First-principles data

## VSr2N3 (C2/c)
r²SCAN+rVV10 results
net spin moment: 0.0 Bohr magnetons per atom